wurtzite AlN (P63mc), K on Al's site, charge -2
functional: r²SCAN
remark: such values missed their lab check
initial-state N 1s core-level binding energy shift relative to the pristine crystal, averaged over 3 atoms at 2.4 Å from the defect center (lower value of 2 inequivalent site types at that distance): -2.41 eV
initial-state N 1s core-level binding energy shift relative to the pristine crystal for an atom 2.4 Å from the defect center (higher value of 2 inequivalent site types at that distance): -1.71 eV
N 1s XPS binding energy shift from the pristine host (initial-state approximation, one atom 3.2 Å away from the defect center): -0.72 eV

beta-Si$_{3}$N$_{4}$ (P6$_{3}$/m), substitutional hafnium impurity at the silicon site paired with a substitutional magnesium impurity at the silicon site (Hf$_{Si}$–Mg$_{Si}$), net charge -2 e
functional: r²SCAN
remark: such values missed their lab check
N 1s XPS binding energy shift from the pristine host (initial-state approximation, one atom 1.2 Å away from the defect center): -2.92 eV
N 1s XPS binding energy shift from the pristine host (initial-state approximation, one atom 1.8 Å away from the defect center): -1.75 eV
initial-state E$_{B}$(defective) − E$_{B}$(pristine) for N 1s, averaged over 2 atoms 2.7 Å from the defect center: -1.73 eV
Si 2p XPS binding energy shift from the pristine host (initial-state approximation, one atom 2.8 Å away from the defect center): -1.66 eV
initial-state E$_{B}$(defective) − E$_{B}$(pristine) for N 1s, averaged over 2 atoms 2.9 Å from the defect center: -2.58 eV
initial-state E$_{B}$(defective) − E$_{B}$(pristine) for Si 2p, averaged over 2 atoms 3.2 Å from the defect center: -1.39 eV